With r²SCAN+rVV10, we obtain for t-HfO<sub>2</sub> (P42/nmc) with 3.12% N on the anion sites and 1.56% compensating O vacancies (per O site) (clamped to the polar phase's (001) plane at 0% biaxial strain, in its own lowest orientation, Hf32O61N2 cell) (remark: this method missed its lab check; the tetragonal cell is distorted, and is tetragonal only on average) a ΔE relative to the polar Pca2_1 film of 59.8 meV per formula unit. With LDA, we obtain for Al-doped monoclinic HfO<sub>2</sub> (P21/c) with Al on 12.5% of cation sites and charge-compensating vacancies on 3.12% of O sites (clamped to the polar phase's (001) plane at -2% biaxial strain, in its own lowest orientation, one quasi-random Hf28Al4O62 cell) (remark: not checked against measurements; a more distorted form of the stress-free polar phase is lower) a ΔE relative to the polar Pca2_1 film of -74.0 meV per formula unit. Calculations on Be-doped monoclinic ZrO<sub>2</sub> (P21/c) with Be on 3.12% of cation sites and charge-compensating vacancies on 1.56% of O sites (clamped to the polar phase's (111) plane at 0% biaxial strain, in its own lowest orientation, one quasi-random Zr31BeO63 cell) with r²SCAN+rVV10 (remark: not checked against measurements; the monoclinic phase is strongly distorted) yield a ΔE relative to the polar Pca2_1 film of 31.1 meV per formula unit. Calculations on antipolar o-HfO<sub>2</sub> (Pbca) with 6.25% of cation sites occupied by La and 6.25% by Ta (clamped to the polar phase's (001) plane at +2% biaxial strain, in its own lowest orientation, one quasi-random Hf28La2Ta2O64 cell) with LDA (remark: not checked against measurements) yield a ΔE relative to the polar Pca2_1 film of -23.0 meV per formula unit.